First-principles data

* Ge5C3 (No. 215), uniaxially strained by -2% along [001]: GGA-PBE calculated density 5.627 g/cm^3, mean NN distance 2.099 Å, shortest center-to-vertex distance in the Ge coordination polyhedron 2.070 Å, largest Ge–ligand distance in the first coordination shell 2.285 Å, avg. transverse strain εT 0.549 %
* Co2NiSn6 (P-3m1): DFT-LDA calculated density 8.752 g/cm^3, mean NN distance 2.608 Å, lattice parameter along the a axis 4.307 Å, c lattice constant 10.50 Å, avg. 1NN shell distance (Sn site) 2.768 Å